Simulation summary

Formula, Space group, System, Method, Remark, Result
Pt, Fm-3m, "free-standing (111) slab, 2.94 nm thick,, 13 atomic layers, 300 K, current along [1-21]", r2SCAN on rescaled PBEsol geometries, not checked against measurements, ballistic conductance per width (Fermi level shifted by -0.2 eV) 67.9 G₀/nm; ballistic conductance per width (Fermi level shifted by -0.1 eV) 69.9 G₀/nm; ballistic conductance per width (Fermi level shifted by +0.1 eV) 55.4 G₀/nm; ballistic conductance per width (Fermi level shifted by +0.2 eV) 47.6 G₀/nm
Si3N4/GaN (polar faces), -, N atom (bonded to 2 Si at 1.77 to 1.80 Å and 1 Ga at 1.99 Å; 2.7 Å from the defect's centre; 1.3 Å into the amorphous Si3N4 from the interface at the Ga face (0001) of GaN) at an N vacancy (charge +1; 1.5 Å into the amorphous Si3N4 from the interface at the Ga face (0001) of GaN) in a stack, HSE06 ΔSCF, atoms' shifts narrowly missed their lab check; one small model of the interface; a bond of the stack has broken; includes this model's interface dipole, core-level N 1s binding-energy shift (relative to the mean line inside the GaN without the defect) 0.14 eV
Cu(111) slab with a single Zn-for-Cu substitution at 2.1 Å depth, -, -, r2SCAN+rVV10 on rescaled rev-vdW-DF2 geometries, the same calculation in rev-vdW-DF2 missed its lab check on pure metals, "substitution energy (Zn taken from solid Zn, Cu returned to solid Cu) -0.22 eV; segregation energy (from the like site 4.1 Å deep, negative if this site is favored) 0.02 eV"
a free-standing (110) film of 7 cation layers cut from rock salt (Fm-3m) MgO, -, bare, r2SCAN+rVV10, not checked against measurements; the k-mesh can miss a band edge, ionisation energy (mean of both faces) 4.85 eV; electron affinity (mean of both faces) 2.24 eV; theoretical band gap (counting any surface states) 2.6 eV